Computed values

RPBE on rescaled rev-vdW-DF2 geometries gives H in place of one Si atom 4.5 Å below the Si-terminated IrSi(011) surface (axes b < a < c, H sits at the side of the vacancy, whose formation is included) (remark: the same calculation in rev-vdW-DF2 missed its lab check on pure metals; a whole plane shifted sideways, so it may depend on the slab's size) a substitution energy E_sub, H on Si site, μ_H = ½ μ(H2, gas), μ_Si = μ(bulk Si) of 2.80 eV.

BEEF-vdW on rescaled rev-vdW-DF2 geometries predicts that Ru(10-10) with one Ru atom 0.7 Å below the surface replaced by Pd (remark: the same calculation in rev-vdW-DF2 missed its lab check on pure metals) has a substitution energy of Pd for Ru relative to bulk Pd and bulk Ru of 0.08 eV and a segregation energy relative to the equivalent site 4.6 Å below the surface (negative if this site is favored) of -0.44 eV.

rev-vdW-DF2 predicts that W(100) with one W atom 4.6 Å below the surface replaced by H (H off-centre in the vacancy, vacancy formation energy included) (remark: this method missed its lab check on pure metals) has a substitution energy E_sub, H on W site, μ_H = ½ μ(H2, gas), μ_W = μ(bulk W) of 3.39 eV.

RPBE on rescaled rev-vdW-DF2 geometries gives Nb_Ti in TiSi2(131) (C54 phase, Si/Ti termination, site depth 0.6 Å) (crystal axes a, b, c in order of increasing length) (remark: the same calculation in rev-vdW-DF2 missed its lab check on pure metals) a substitution energy of Nb for Ti relative to bulk Nb and bulk Ti of 0.02 eV and a segregation energy relative to the equivalent site 4.6 Å below the surface (negative if this site is favored) of 0.09 eV.

RPBE on rescaled rev-vdW-DF2 geometries gives a single Sn-for-Mo substitution 2.3 Å deep in the Mo/Si-terminated (110) slab of tetragonal MoSi2 (remark: the same calculation in rev-vdW-DF2 missed its lab check on pure metals) a substitutional defect formation energy with chemical potentials from solid α-Sn and solid Mo of 4.63 eV and a segregation energy relative to the equivalent site 4.6 Å below the surface (negative if this site is favored) of -1.00 eV.

RPBE on rescaled rev-vdW-DF2 geometries gives substitutional N at a top-layer Sc site of the Sc-terminated ScSi(010) surface (axis convention c < a < b, N does not stay on the substitutional site) (remark: the same calculation in rev-vdW-DF2 missed its lab check on pure metals; metastable, as the impurity lies lower away from the site) a substitutional impurity formation energy (μ_N set by gaseous NH3 minus 3/2 H2, μ_Sc by bulk solid Sc) of 2.52 eV.

RPBE on rescaled rev-vdW-DF2 geometries gives Sn in place of one Ru atom in the top plane of the Al/Ru-terminated RuAl(110) surface (remark: the same calculation in rev-vdW-DF2 missed its lab check on pure metals) a substitutional defect formation energy with chemical potentials from solid α-Sn and solid Ru of -0.86 eV and a segregation energy relative to the equivalent site 4.2 Å below the surface (negative if this site is favored) of -2.33 eV.

PBEsol on r2SCAN geometries gives substitutional Be on the Nb site in amorphous Ni60Nb40 (averaged over sites) (remark: not checked against measurements; a learned potential made the glass; only 2 sites gave a value) a substitution energy relative to bulk Be and bulk Nb of 0.73 eV.

rev-vdW-DF2 predicts that a single Zn-for-Ta substitution 3.3 Å deep in the N-terminated ε-TaN(10-11) slab (remark: this method missed its lab check on pure metals) has a substitution energy of Zn for Ta relative to bulk Zn and bulk Ta of 3.46 eV.

RPBE on rescaled rev-vdW-DF2 geometries predicts that the TiN(100) surface with one N atom 4.3 Å below it replaced by Ta (optimized geometry has Ta off its nominal site) (remark: the same calculation in rev-vdW-DF2 missed its lab check on pure metals) has an E_subst(Ta_N) relative to Ta(s) and NH3(g) − 3/2 H2 of 10.46 eV.

rev-vdW-DF2 gives H in place of one Cu atom 1.8 Å below the Cu(100) surface (H sits at the side of the vacancy, whose formation is included) (remark: this method missed its lab check on pure metals) a substitution energy E_sub, H on Cu site, μ_H = ½ μ(H2, gas), μ_Cu = μ(bulk Cu) of 0.58 eV and a segregation energy relative to the equivalent site 5.4 Å below the surface (negative if this site is favored) of -0.70 eV.

rev-vdW-DF2 gives substitutional Ga at the Ti site 0.4 Å below the Si/Ti-terminated TiSi(210) surface (cell axes ordered b < c < a) (remark: this method missed its lab check on pure metals) a substitutional impurity formation energy (μ_Ga set by gaseous GaH3 minus 3/2 H2, μ_Ti by bulk solid Ti) of 0.01 eV and a segregation energy relative to the equivalent site 5.1 Å below the surface (negative if this site is favored) of -2.04 eV.

r2SCAN predicts that substitutional Li on the W site in amorphous W64B20N16 (averaged over sites) (remark: not checked against measurements; a learned potential made the glass) has a substitution energy relative to bulk Li and bulk W of 0.40 eV.

r2SCAN+rVV10 on rescaled rev-vdW-DF2 geometries gives one Rh atom filling a single Al vacancy 2.5 Å beneath the Al/Sc-terminated (111) facet of Al3Sc (remark: the same calculation in rev-vdW-DF2 missed its lab check on pure metals) a substitution energy of Rh for Al relative to bulk Rh and bulk Al of -0.78 eV and a segregation energy relative to the equivalent site 4.9 Å below the surface (negative if this site is favored) of 0.14 eV.

r2SCAN+rVV10 on rescaled rev-vdW-DF2 geometries gives Ir in place of one Al atom 2.9 Å below the Al-terminated NiAl(100) surface (remark: the same calculation in rev-vdW-DF2 missed its lab check on pure metals; the clean slab may be magnetic) a substitution energy of Ir for Al relative to bulk Ir and bulk Al of 0.88 eV.

RPBE on r2SCAN geometries gives substitutional K on the Ru site in amorphous Ru72B28 (averaged over sites) (remark: not checked against measurements; a learned potential made the glass) a substitution energy relative to bulk K and bulk Ru of 4.86 eV.

r2SCAN+rVV10 on rescaled rev-vdW-DF2 geometries predicts that one Ir atom in Pd(100) (substitutional site, top surface layer) (remark: the same calculation in rev-vdW-DF2 missed its lab check on pure metals) has a substitution energy of Ir for Pd relative to bulk Ir and bulk Pd of 0.94 eV and a segregation energy relative to the equivalent site 3.9 Å below the surface (negative if this site is favored) of 0.59 eV.

RPBE on r2SCAN geometries predicts that substitutional Sb on the W site in amorphous W50Si20N30 (averaged over sites) (remark: not checked against measurements; a learned potential made the glass) has a substitution energy relative to bulk Sb and bulk W of 1.93 eV.

RPBE on r2SCAN geometries gives substitutional Be on the W site in amorphous W36Si14N50 (averaged over sites) (remark: not checked against measurements; a learned potential made the glass) a substitution energy relative to bulk Be and bulk W of -1.04 eV.

r2SCAN+rVV10 on rescaled rev-vdW-DF2 geometries predicts that the Ni/Si-terminated NiSi(010) slab with Sb substituted for one of its top-layer Si atoms (cell edges b₀ < a₀ < c₀) (remark: the same calculation in rev-vdW-DF2 missed its lab check on pure metals) has a substitutional impurity formation energy (μ_Sb set by gaseous SbH3 minus 3/2 H2, μ_Si by bulk solid Si) of -2.06 eV and a segregation energy relative to the equivalent site 5.0 Å below the surface (negative if this site is favored) of -2.30 eV.

BEEF-vdW on rescaled rev-vdW-DF2 geometries gives Sc substituting for one Si atom in the first atomic plane of the Si-terminated (011) surface of RhSi in the MnP-type structure (cell edges b₀ < a₀ < c₀) (remark: the same calculation in rev-vdW-DF2 missed its lab check on pure metals) a substitution energy of Sc for Si relative to bulk Sc and bulk Si of -0.37 eV and a segregation energy relative to the equivalent site 4.2 Å below the surface (negative if this site is favored) of -1.30 eV.

BEEF-vdW on rescaled rev-vdW-DF2 geometries gives substitutional Sc at the Si site 4.2 Å below the Ru/Si-terminated CsCl-type RuSi(110) surface (remark: the same calculation in rev-vdW-DF2 missed its lab check on pure metals) a substitution energy of Sc for Si relative to bulk Sc and bulk Si of -0.77 eV.

r2SCAN predicts that substitutional Zr on the W site in amorphous W39Si23N38 (averaged over sites) (remark: not checked against measurements; a learned potential made the glass) has a substitution energy relative to bulk Zr and bulk W of -2.00 eV.

rev-vdW-DF2 gives a substitutional H atom in the topmost atomic layer of the stepped Mo(321) surface (H off-centre in the vacancy, vacancy formation energy included) (remark: this method missed its lab check on pure metals) a substitution energy E_sub, H on Mo site, μ_H = ½ μ(H2, gas), μ_Mo = μ(bulk Mo) of -0.30 eV and a segregation energy relative to the equivalent site 4.0 Å below the surface (negative if this site is favored) of -2.81 eV.